## ZrTaRu2 (P4/mmm)
r²SCAN+SOC results
electronic density of states near the Fermi level (within about 0.2 eV): 0.769 states/eV per atom